formula  symmetry  case  method  remark  result
OH-terminated amorphous HfO2 (6.7 OH nm⁻²)  -  methoxo(methyl)bis(methylcyclopentadienyl)hafnium adsorbed on a full inhibitor layer of acetic acid (bound by AcOH + OH* → C2H3O2* + H2O; 6.7 per nm²), less one molecule per cell,, in-plane cell area 1.19 nm²  rev-vdW-DF2//r2SCAN+rVV10  not checked against measurements; one patch of a glass that a learned potential made  ΔE_ads for the molecularly adsorbed state (negative = stable) -0.69 eV
a-In-Ga-O (cation ratio In:Ga = 2:1)  -  O atom (neighbours In at 2.14 Å (which has 7 O), In at 2.15 Å (5 O), In at 2.21 Å (6 O), In at 2.41 Å (6 O); 2.91 Å from the defect) at an O vacancy holding two H (charge 0; as two H on metals; the missing O was bonded to 4 In; nearest metals In at 2.1 Å, In at 2.2 Å, In at 2.6 Å, In at 2.6 Å and In at 3.5 Å)  r2SCAN ΔSCF  not checked against measurements; a learned potential made the glass  O 1s binding energy relative to the average for oxygen in the defect-free film -0.30 eV
TiO2(001) (anatase, hydroxylated, terminal OH at 4.7 nm⁻²)  -  C atom (in C9H21O3Ti; bonded to H, O and 2 C; one of 3 alike) of the adsorbed product of the step O-H* + Ti(OiPr)4 → O-Ti(OiPr)3* + iPrOH, surface coverage 0.78 nm⁻²  r2SCAN ΔSCF on r2SCAN+rVV10 geometries  not checked against measurements; the real surface's full reconstruction is left out; the product may have lower forms  core-level C 1s binding-energy shift (relative to C bonded to H, O and 2 C in gaseous Ti(OiPr)4) -0.58 eV; initial-state part of the C 1s shift (relative to C bonded to H, O and 2 C in gaseous Ti(OiPr)4) 0.44 eV; final-state (screening) part of the C 1s shift (relative to C bonded to H, O and 2 C in gaseous Ti(OiPr)4) -1.02 eV
a-InGaZnO4 obtained at a quenching rate of 270 K ps⁻¹  -  O atom (bonded to 1 In and 2 Zn; 2.09 Å from the defect) at an O vacancy holding two H (charge 0; as two H on metals; the missing O was bonded to 1 In, 1 Ga and 2 Zn; nearest metals Ga at 1.9 Å, Zn at 2.1 Å, Zn at 3.1 Å, In at 3.3 Å and In at 3.4 Å)  DFT-r2SCAN  not checked against measurements; a learned potential made the glass; includes a lasting rearrangement of the glass; with the core hole its sign may differ  initial-state contribution to the O 1s binding energy shift from the average over O atoms in the defect-free film -0.47 eV; initial-state oxygen 1s core-electron binding energy minus that of the same atom without the defect -0.02 eV
electron-impact polar dissociation of SiH gas to H⁻ + Si⁺  -  -  PBE0-D3(BJ)//ωB97X-D3(BJ)  not checked against measurements  reaction threshold energy from thermochemistry at 0 K 10.59 eV
surface reaction CH2CCH(a) → CH2C(a) + CH(a) on NiSi(010) terminated by both Ni and Si atoms (cell with b < a < c)  -  -  harmonic transition-state theory on rev-vdW-DF2  this method missed its lab check on barriers  log10(k1/s⁻¹), forward step, T = 200 °C -4.1; log10(k1/s⁻¹), forward step, T = 300 °C -1.0; log10(k1/s⁻¹), forward step, T = 400 °C 1.1; log10 of the backward rate constant in site⁻¹ s⁻¹ at 300 °C and unit coverages -1.3
β-Si3N4(0001) surface terminated with 6.0 NH2 and 6.0 NH per nm²  -  band of the symmetric C-H stretch of CH3 bonded to N (mixed with the C-H stretch of CH2 bonded to C and N; one mode per cell) at the reacting site after the step N-H* + Hf(NEtMe)4 → N-Hf(NEtMe)3* + HNEtMe, 1.5 nm² per periodic cell  DFT-PBEsol  not checked against measurements; the product may have lower forms; rough, from few k-points  in-plane infrared intensity Ix + Iy per cell 24 km/mol
gaseous SnCl3(NiPr2)  -  name: trichloro(diisopropylamido)tin  ωB97X-D3(BJ)  -  shortest Sn–Cl bond length (central atom to ligand) 2.294 Å; maximum centre-to-ligand Sn–Cl distance 2.305 Å; d(Sn–N) 1.972 Å; narrowest Cl–Sn–Cl angle 105 °; largest Cl–Sn–Cl bond angle 108 °; smallest Cl–Sn–N bond angle 108 °
reaction Rh(cyclo[CH2CH2CHCHCH2CHCHCH])(Cp)* → Rh(Cp)* + cyclo[CH2CH2CHCHCH2CHCHCH]* on Rh(111)  -  -  r2SCAN+rVV10//rev-vdW-DF2  the same calculation in rev-vdW-DF2 missed its lab check; a bond is so stretched that an adsorbate may be little more than its pieces; close to its periodic image, so may depend on the cell's size; DFT didn't follow the whole path; the saddle is mainly another motion than the bond's breaking; the slab's lower magnetic state isn't used  Ea from the adsorbed reactant 0.88 eV
GaMe2Cl adsorbed on bare Cu(111)  -  coverage 1.14 per nm², reacted: split into GaC2H6 (on Cu) and Cl (on Cu), 1 Ga-Cl bond opened  vdW-DF2  the same calculation in r2SCAN+rVV10 missed its lab check; counts from the monomer, though the vapour can be largely dimers  ΔE_ads, reactive, from the gas phase (exothermic < 0) -0.58 eV
RP-structured Ba4Sn3O10  -  at zero stress  DFT (LDA)  not checked against measurements  energy relative to 3 perovskite BaSnO3 + 1 rock-salt BaO -493.8 meV per formula unit
zirconium trialuminide  Pm-3m  Zr excess of 0.2 at.%  RPBE + dilute-defect thermodynamics  the same calculation in r2SCAN missed its lab check on diffusion in compounds; a lower path may exist  effective activation energy for divacancy-mediated diffusion at 300 °C (formation + migration) 3.70 eV
zinc-blende Ge0.5Si0.5  -  Re atom occupying a Si lattice site  DFT-HSE06  -  nearest-neighbor Re-Ge distance (charge state +1) 2.45 Å; off-center distance of the Re dopant, charge state +1 0.13 Å; nearest-neighbor Re-Ge distance (charge state -1) 2.39 Å; off-center distance of the Re dopant, charge state -1 0.02 Å
Mg-Ta co-doped wurtzite GaN with 16.7% Mg and 8.33% Ta on the cation sites  -  zero stress, one Ga36Mg8Ta4N48 special quasirandom structure (SQS)  r2SCAN+rVV10  -  Ga effective coordination number 3.9; mean bond length around Ga 1.948 Å; Mg effective coordination number 4.0; mean bond length around Mg 2.049 Å; Ta effective coordination number 4.0; mean bond length around Ta 1.945 Å
HBr adsorbed on Ir(111)-(2×2)-O with 0.25 ML O in fcc hollows  -  intact molecule, surface coverage 0.98 nm^-2  r2SCAN+rVV10  at best metastable, as a reacted form is lower in r2SCAN+rVV10  total Bader charge summed over the adsorbate atoms, net of nuclear charge 0.19 e; ΔΦ -0.54 eV
gas-phase electron-impact dissociative ionization e + RhH(PF3)3 → RhH(PF3)2⁺ + PF3 + 2e  -  -  ωB97M-V//ωB97X-D3(BJ)  not checked against measurements  reaction threshold energy from thermochemistry at 0 K 9.57 eV